{"compound": "BN", "space_group": "F-43m", "system": "vanadium (V, which isn't a vacancy) on B's site, with the pure elements as reservoirs", "method": "HSE06", "remark": "a hybrid suits this metal reservoir poorly; not checked against measurements", "formation energy with Fermi level in mid gap [eV]": 5.09, "most stable charge with Fermi level in mid gap [e]": 0.00, "formation energy with Fermi level at valence band top (charge +2) [eV]": 2.92, "formation energy with Fermi level at valence band top (charge +1) [eV]": 3.17, "formation energy with Fermi level at valence band top (charge 0) [eV]": 5.09, "formation energy with Fermi level at valence band top (charge -1) [eV]": 10.54}
{"compound": "Si2CN4", "space_group": "Aea2", "system": "Sn on Si's site, with the pure elements as reservoirs", "method": "r2SCAN with HSE06 band edges", "remark": "not converged with the cell's size; not checked against measurements", "formation energy with Fermi level in mid gap [eV]": 4.09, "most stable charge with Fermi level in mid gap [e]": 0.00}